First-principles data

* tetragonal GaNbRh2 (101) (I4/mmm): DFT (r2SCAN) surface energy 2.33 J/m2
* monoclinic Zn2Si2Sb3P (310) (C2): DFT (r2SCAN) surface energy 0.70 J/m2